Calculated properties

GaAl₃N₂P₂ (space group Cmm2, #35) by r2SCAN+D3(BJ)+SOC → formation energy -0.75 eV atom⁻¹